According to PBEsol+SOC, AgLa₂Mg (Fm3̄m) has a heat of formation of -0.10 eV atom⁻¹.
According to hybrid DFT (HSE06), AgLaOSe (P4/nmm) has a heat of formation of -2.15 eV atom⁻¹.
According to vdW-DF-C09, Li2RbPSe2S2 (Fmm2) has a heat of formation of -1.01 eV atom⁻¹.
At the DFT (LDA) level, PtCa₆O₈ (Fm3̄m) (remark: doubtful: it includes the strain energy of another functional's geometry) shows a heat of formation of -2.86 eV atom⁻¹.
At the DFT-PBEsol level, RuWNbC₃ (Cm) shows a heat of formation of -0.06 eV atom⁻¹.
According to DFT-PBEsol, La₂C₂P₄ClF (Pm) has a heat of formation of -0.76 eV atom⁻¹.
According to hybrid DFT (HSE06), Zn₃HgOTe₃ (R3m) has a heat of formation of -0.45 eV atom⁻¹.
At the MACE-MPA-0 (machine-learned potential) level, Al₄CdP₄S (R3m) shows a heat of formation of -0.62 eV atom⁻¹.
At the DFT-PBEsol level, Li₉NSe₃ (Pm3̄m) shows a heat of formation of -1.01 eV atom⁻¹.
According to hybrid DFT (HSE06), Ru₃MoSi₄ (R3) has a heat of formation of -0.67 eV atom⁻¹.
According to DFT-PBEsol, Sb2S5 (Fdd2) has a heat of formation of -0.09 eV atom⁻¹.
At the hybrid DFT (HSE06) level, Hg₂SiS₄ (I4̄2m) shows a heat of formation of -0.47 eV atom⁻¹.
At the PET-MAD-S 1.6+D3(BJ) (machine-learned potential) level, Cd₄SSe₂Te (I4̄2m) shows a heat of formation of -0.71 eV atom⁻¹.
According to DFT (LDA), BiGaAlAs3 (C2221) has a heat of formation of -0.07 eV atom⁻¹.
According to DFT-PBEsol, CoZrSi₂ (R3̄m) has a heat of formation of -0.82 eV atom⁻¹.
According to PET-MAD-S 1.6 (machine-learned potential), Rb2LaAgI6 (P-3m1) has a heat of formation of -1.59 eV atom⁻¹.
At the TM level, Ga4AlBN2As4 (Cm) (remark: doubtful: it includes the strain energy of another functional's geometry) shows a heat of formation of -0.05 eV atom⁻¹.
According to DFT-PBEsol, AuAgLu₂Sr₂S₆ (Amm2) has a heat of formation of -1.60 eV atom⁻¹.
According to RPA@r²SCAN, Ti2CN4 (P-3m1) has a heat of formation of -0.79 eV atom⁻¹.
At the DFT-PBEsol level, rhombohedral AlBiO₃ (R3c) shows a heat of formation of -2.21 eV atom⁻¹.
According to r²SCAN+D3(BJ), GaAlTe₂ (Cm) has a heat of formation of -0.44 eV atom⁻¹.
According to DFT-PBEsol, AlGa₃N₃P (P3m1) has a heat of formation of -0.55 eV atom⁻¹.
According to HSE06+D3(BJ), AlAgCOCl₄ (P1̄) has a heat of formation of -1.14 eV atom⁻¹.
According to LAK, Sn₃Pb₃S₄Se₂ (P3m1) (remark: doubtful: it relaxed to a cell whose proportions differ from the given one's by over 8%) has a heat of formation of -0.58 eV atom⁻¹.